Computed values

With rev-vdW-DF2, we obtain for N(CH3)3 adsorbed on W(110) (remark: this method missed its lab check on binding energies) a harmonic free energy of adsorption at 10 Pa (200 °C) of 0.06 eV, a harmonic free energy of adsorption at 10 Pa (300 °C) of 0.31 eV and a harmonic free energy of adsorption at 10 Pa (400 °C) of 0.56 eV.
With r2SCAN+rVV10//rev-vdW-DF2, we obtain for SiI3N(C(CH3)(NCH3))(CH3) adsorbed on Si-terminated IrSi(011) (axes b < a < c) (remark: the same calculation in rev-vdW-DF2 missed its lab check on binding energies; a lower, chelated state may have been missed) a harmonic free energy of adsorption at 10 Pa (200 °C) of -0.10 eV, a harmonic free energy of adsorption at 10 Pa (300 °C) of 0.24 eV and a harmonic free energy of adsorption at 10 Pa (400 °C) of 0.57 eV.
Calculations on AlH2(CH3) adsorbed on Al-terminated γ-TiAl(110) with r2SCAN+rVV10//rev-vdW-DF2 (remark: the same calculation in rev-vdW-DF2 missed its lab check on binding energies; the slab's lower magnetic state isn't used) yield a harmonic free energy of adsorption at 10 Pa (200 °C) of -1.00 eV, a harmonic free energy of adsorption at 10 Pa (300 °C) of -0.74 eV and a harmonic free energy of adsorption at 10 Pa (400 °C) of -0.48 eV.
Calculations on SiHI3(ads) on Si-terminated TiSi2(111), C54 phase with rev-vdW-DF2 (remark: this method missed its lab check on binding energies; some starts fell apart, so it may be short-lived) yield a harmonic free energy of adsorption at 10 Pa (200 °C) of 0.67 eV, a harmonic free energy of adsorption at 10 Pa (300 °C) of 0.94 eV and a harmonic free energy of adsorption at 10 Pa (400 °C) of 1.20 eV.
With optB88-vdW//rev-vdW-DF2, we obtain for Al(C2H5)F2 adspecies on the Al termination of RuAl(100) (remark: the same calculation in rev-vdW-DF2 missed its lab check on binding energies) a harmonic free energy of adsorption at 10 Pa (200 °C) of -1.16 eV, a harmonic free energy of adsorption at 10 Pa (300 °C) of -0.88 eV and a harmonic free energy of adsorption at 10 Pa (400 °C) of -0.59 eV.
Calculations on adsorbed HCl on the Mo–Si-terminated t-MoSi2(110) surface (t = tetragonal) with r2SCAN+rVV10//rev-vdW-DF2 (remark: the same calculation in rev-vdW-DF2 missed its lab check on binding energies; some starts fell apart, so it may be short-lived) yield a harmonic free energy of adsorption at 10 Pa (200 °C) of 0.47 eV, a harmonic free energy of adsorption at 10 Pa (300 °C) of 0.67 eV and a harmonic free energy of adsorption at 10 Pa (400 °C) of 0.88 eV.
Calculations on HF* on NiSi(010) (Ni/Si termination, cell with b < a < c) with rev-vdW-DF2 (remark: this method missed its lab check on binding energies) yield a harmonic free energy of adsorption at 10 Pa (200 °C) of 0.71 eV, a harmonic free energy of adsorption at 10 Pa (300 °C) of 0.90 eV and a harmonic free energy of adsorption at 10 Pa (400 °C) of 1.08 eV.
Calculations on CH3CH2CHCH2 adsorbed on the Ru(10-11) surface with rev-vdW-DF2 (remark: this method missed its lab check on binding energies) yield a harmonic free energy of adsorption at 10 Pa (200 °C) of -0.45 eV, a harmonic free energy of adsorption at 10 Pa (300 °C) of -0.17 eV and a harmonic free energy of adsorption at 10 Pa (400 °C) of 0.11 eV.
With r2SCAN+rVV10//rev-vdW-DF2, we obtain for NHNH adsorbed on Rh(211) (remark: the same calculation in rev-vdW-DF2 missed its lab check on binding energies; the slab's lower magnetic state isn't used) a harmonic free energy of adsorption at 10 Pa (200 °C) of -1.66 eV, a harmonic free energy of adsorption at 10 Pa (300 °C) of -1.38 eV and a harmonic free energy of adsorption at 10 Pa (400 °C) of -1.11 eV.
Calculations on H2/Ti5Si3(0001) with mixed Si/Ti termination with optB88-vdW//rev-vdW-DF2 (remark: the same calculation in rev-vdW-DF2 missed its lab check on binding energies; the program warned about an electronic state) yield a harmonic free energy of adsorption at 10 Pa (200 °C) of 0.60 eV, a harmonic free energy of adsorption at 10 Pa (300 °C) of 0.79 eV and a harmonic free energy of adsorption at 10 Pa (400 °C) of 0.98 eV.
With rev-vdW-DF2, we obtain for MoF3 adsorbed on the Mo(111) surface (remark: this method missed its lab check on binding energies) a harmonic free energy of adsorption at 10 Pa (200 °C) of -4.73 eV, a harmonic free energy of adsorption at 10 Pa (300 °C) of -4.45 eV and a harmonic free energy of adsorption at 10 Pa (400 °C) of -4.17 eV.
Calculations on Al(CH3CH(CH2)CH3)3 on the Al/Sc-terminated Al3Sc(111) surface with optB88-vdW//rev-vdW-DF2 (remark: the same calculation in rev-vdW-DF2 missed its lab check on binding energies) yield a harmonic free energy of adsorption at 10 Pa (200 °C) of -0.22 eV, a harmonic free energy of adsorption at 10 Pa (300 °C) of 0.08 eV and a harmonic free energy of adsorption at 10 Pa (400 °C) of 0.38 eV.
Calculations on cyclo-C(CHCH3)CHCHCHCH adsorbed on Ni(111) with rev-vdW-DF2 (remark: this method missed its lab check on binding energies) yield a harmonic free energy of adsorption at 10 Pa (200 °C) of -1.42 eV, a harmonic free energy of adsorption at 10 Pa (300 °C) of -1.12 eV and a harmonic free energy of adsorption at 10 Pa (400 °C) of -0.83 eV.
With optB88-vdW//rev-vdW-DF2, we obtain for AlH2(Me-amd) adsorbed on Al-terminated θ-CuAl2(001) (Me-amd: N,N'-dimethylacetamidinate) (remark: the same calculation in rev-vdW-DF2 missed its lab check on binding energies) a harmonic free energy of adsorption at 10 Pa (200 °C) of -0.50 eV, a harmonic free energy of adsorption at 10 Pa (300 °C) of -0.15 eV and a harmonic free energy of adsorption at 10 Pa (400 °C) of 0.20 eV.
Calculations on SiCl2F2/CoSi(100) with mixed Co/Si termination with optB88-vdW//rev-vdW-DF2 (remark: the same calculation in rev-vdW-DF2 missed its lab check on binding energies; an adsorbed state has a lower form, perhaps behind a barrier) yield a harmonic free energy of adsorption at 10 Pa (200 °C) of 0.66 eV, a harmonic free energy of adsorption at 10 Pa (300 °C) of 0.90 eV and a harmonic free energy of adsorption at 10 Pa (400 °C) of 1.14 eV.
With r2SCAN+rVV10//rev-vdW-DF2, we obtain for adsorbed cyclo[CH(CH2CH3)CH2CH2CH2CH2] on the Ni-terminated δ-Ni2Si(100) surface (axes b < a < c) (remark: the same calculation in rev-vdW-DF2 missed its lab check on binding energies) a harmonic free energy of adsorption at 10 Pa (200 °C) of 0.20 eV, a harmonic free energy of adsorption at 10 Pa (300 °C) of 0.46 eV and a harmonic free energy of adsorption at 10 Pa (400 °C) of 0.72 eV.
Calculations on CH2CCHC(CH2)OH* on Si-terminated PtSi(011) (setting with b < a < c) with r2SCAN+rVV10//rev-vdW-DF2 (remark: the same calculation in rev-vdW-DF2 missed its lab check on binding energies) yield a harmonic free energy of adsorption at 10 Pa (200 °C) of -2.00 eV, a harmonic free energy of adsorption at 10 Pa (300 °C) of -1.70 eV and a harmonic free energy of adsorption at 10 Pa (400 °C) of -1.41 eV.
With r2SCAN+rVV10//rev-vdW-DF2, we obtain for SiF2I2 adspecies on the Si termination of Mo3Si(110) (remark: the same calculation in rev-vdW-DF2 missed its lab check on binding energies; some starts fell apart, so it may be short-lived) a harmonic free energy of adsorption at 10 Pa (200 °C) of -0.34 eV, a harmonic free energy of adsorption at 10 Pa (300 °C) of -0.08 eV and a harmonic free energy of adsorption at 10 Pa (400 °C) of 0.17 eV.
With optB88-vdW//rev-vdW-DF2, we obtain for Al(C2H5)2F/RhAl(110) with mixed Al/Rh termination (remark: the same calculation in rev-vdW-DF2 missed its lab check on binding energies) a harmonic free energy of adsorption at 10 Pa (200 °C) of -0.41 eV, a harmonic free energy of adsorption at 10 Pa (300 °C) of -0.10 eV and a harmonic free energy of adsorption at 10 Pa (400 °C) of 0.19 eV.
Calculations on RuCl4 on Ru/Si-terminated RuSi(110) (CsCl prototype) with r2SCAN+rVV10//rev-vdW-DF2 (remark: the same calculation in rev-vdW-DF2 missed its lab check on binding energies; may be bound too weakly, as this method favours another spin) yield a harmonic free energy of adsorption at 10 Pa (200 °C) of -3.16 eV, a harmonic free energy of adsorption at 10 Pa (300 °C) of -2.87 eV and a harmonic free energy of adsorption at 10 Pa (400 °C) of -2.59 eV.
Calculations on W(CH3)6 on Si-terminated tetragonal WSi2(112) with r2SCAN+rVV10//rev-vdW-DF2 (remark: the same calculation in rev-vdW-DF2 missed its lab check on binding energies) yield a harmonic free energy of adsorption at 10 Pa (200 °C) of 0.66 eV, a harmonic free energy of adsorption at 10 Pa (300 °C) of 0.91 eV and a harmonic free energy of adsorption at 10 Pa (400 °C) of 1.16 eV.
Calculations on adsorbed SiO on the Si-terminated (011) surface of MnP-type RhSi (axis convention b < a < c) with optB88-vdW//rev-vdW-DF2 (remark: the same calculation in rev-vdW-DF2 missed its lab check on binding energies) yield a harmonic free energy of adsorption at 10 Pa (200 °C) of -1.68 eV, a harmonic free energy of adsorption at 10 Pa (300 °C) of -1.43 eV and a harmonic free energy of adsorption at 10 Pa (400 °C) of -1.18 eV.
With RPBE//rev-vdW-DF2, we obtain for Cl adatom on the Si-terminated (10-12) surface of TaSi2 (remark: the same calculation in rev-vdW-DF2 missed its lab check on binding energies) a harmonic free energy of adsorption at 10 Pa (200 °C) of -2.09 eV, a harmonic free energy of adsorption at 10 Pa (300 °C) of -1.88 eV and a harmonic free energy of adsorption at 10 Pa (400 °C) of -1.68 eV.
Calculations on HCl/CoAl(110) with mixed Al/Co termination with r2SCAN+rVV10//rev-vdW-DF2 (remark: the same calculation in rev-vdW-DF2 missed its lab check on binding energies; the slab's lower magnetic state isn't used) yield a harmonic free energy of adsorption at 10 Pa (200 °C) of 0.68 eV, a harmonic free energy of adsorption at 10 Pa (300 °C) of 0.87 eV and a harmonic free energy of adsorption at 10 Pa (400 °C) of 1.06 eV.
With rev-vdW-DF2, we obtain for CH2NH adsorbed on the Ir(111) surface (remark: this method missed its lab check on binding energies) a harmonic free energy of adsorption at 10 Pa (200 °C) of -0.52 eV, a harmonic free energy of adsorption at 10 Pa (300 °C) of -0.24 eV and a harmonic free energy of adsorption at 10 Pa (400 °C) of 0.04 eV.
With r2SCAN+rVV10//rev-vdW-DF2, we obtain for HCHO adsorbed on Al-terminated Al3Ta(110) (remark: the same calculation in rev-vdW-DF2 missed its lab check on binding energies) a harmonic free energy of adsorption at 10 Pa (200 °C) of -0.41 eV, a harmonic free energy of adsorption at 10 Pa (300 °C) of -0.15 eV and a harmonic free energy of adsorption at 10 Pa (400 °C) of 0.11 eV.
Calculations on SiCl3N(CH3)2 adspecies on the Si termination of Mo5Si3(110) with optB88-vdW//rev-vdW-DF2 (remark: the same calculation in rev-vdW-DF2 missed its lab check on binding energies) yield a harmonic free energy of adsorption at 10 Pa (200 °C) of 0.62 eV, a harmonic free energy of adsorption at 10 Pa (300 °C) of 0.89 eV and a harmonic free energy of adsorption at 10 Pa (400 °C) of 1.16 eV.
With RPBE//rev-vdW-DF2, we obtain for SiBr2 adsorbed on Si-terminated ZrSi2(021) (axes c < a < b) (remark: the same calculation in rev-vdW-DF2 missed its lab check on binding energies; some starts fell apart, so it may be short-lived) a harmonic free energy of adsorption at 10 Pa (200 °C) of -0.32 eV, a harmonic free energy of adsorption at 10 Pa (300 °C) of -0.06 eV and a harmonic free energy of adsorption at 10 Pa (400 °C) of 0.20 eV.
With rev-vdW-DF2, we obtain for Cu(iPr-amd) adsorbed on Cu(111) (iPr-amd: N,N'-diisopropylacetamidinate) (remark: this method missed its lab check on binding energies) a harmonic free energy of adsorption at 10 Pa (200 °C) of -1.40 eV, a harmonic free energy of adsorption at 10 Pa (300 °C) of -1.09 eV and a harmonic free energy of adsorption at 10 Pa (400 °C) of -0.78 eV.
With optB88-vdW//rev-vdW-DF2, we obtain for Ni(dmap)2 adsorbed on Si-terminated NiSi2(111) (dmap: 1-dimethylamino-2-propoxide) (remark: the same calculation in rev-vdW-DF2 missed its lab check on binding energies) a harmonic free energy of adsorption at 10 Pa (200 °C) of -0.21 eV, a harmonic free energy of adsorption at 10 Pa (300 °C) of 0.08 eV and a harmonic free energy of adsorption at 10 Pa (400 °C) of 0.37 eV.
With optB88-vdW//rev-vdW-DF2, we obtain for CH3I/CoSi2(110) with mixed Co/Si termination (remark: the same calculation in rev-vdW-DF2 missed its lab check on binding energies) a harmonic free energy of adsorption at 10 Pa (200 °C) of 0.26 eV, a harmonic free energy of adsorption at 10 Pa (300 °C) of 0.49 eV and a harmonic free energy of adsorption at 10 Pa (400 °C) of 0.70 eV.
Calculations on cyclic CH2CH2CH2CH2CH2CH2 adsorbed on the Si-terminated TiSi(210) surface (lattice parameters b < c < a) with rev-vdW-DF2 (remark: this method missed its lab check on binding energies) yield a harmonic free energy of adsorption at 10 Pa (200 °C) of 0.55 eV, a harmonic free energy of adsorption at 10 Pa (300 °C) of 0.78 eV and a harmonic free energy of adsorption at 10 Pa (400 °C) of 1.00 eV.